{"compound": "reaction Ru(cymene)* + O* → Ru(cyclo[C(CH(CH3)2)CHCHC(CH2)CHCH])* + OH* on Ru(0001)", "system": "cymene: p-cymene", "method": "rev-vdW-DF2", "remark": "this method puts whole depositions too far uphill", "reaction energy at infinite separation of the adsorbed species [eV]": 0.24}
{"compound": "HCO* → CH* + O* on N/Ti-terminated TiN(100)", "method": "r2SCAN+rVV10//rev-vdW-DF2", "remark": "not checked against measurements", "reaction energy at infinite separation of the adsorbed species [eV]": -0.27}
{"compound": "reaction MoHCp(CO)3* → MoH(CO)3* + (Cp)* on Mo(110)", "method": "RPBE//rev-vdW-DF2", "remark": "this method puts whole depositions too far uphill", "reaction energy at infinite separation of the adsorbed species [eV]": 0.09}
{"compound": "amorphous SiO₂ with 4.1 OH/nm²", "system": "reaction O-H* + O-Hf(OH)3* → (O)2Hf(OH)2* + H2O (condensation; following O-H* + HfCl4 → O-HfCl3* + HCl and then O-HfCl3* + H2O → O-HfCl2(OH)* + HCl and then O-HfCl2(OH)* + H2O → O-HfCl(OH)2* + HCl and then O-HfCl(OH)2* + H2O → O-Hf(OH)3* + HCl; the grafted Hf is bonded to one O and one OH of the surface), in-plane supercell area 1.45 nm²", "method": "rev-vdW-DF2//r2SCAN+rVV10", "remark": "not checked against measurements; may be largely strain; one patch of a glass that a learned potential made", "energy of reaction to the separated products [eV]": 0.45, "ΔE_rxn (adsorbed products, before desorption) [eV]": 0.03, "E_des of the gaseous product [eV]": 0.42}